compound, space group, case, theory, remark, result
L12 NiAu3, -, -, HSE06, doubtful, average DOS within approximately ±0.2 eV of the Fermi level 0.314 states/eV per atom; mean Fermi speed 8.468 10⁵ m/s
Ge4SnSSe4, R3m, +1.5% uniaxial strain along [1-100], PBEsol, -, lowest optical-branch frequency at the BZ center (negative for an imaginary mode) 41.29 cm-1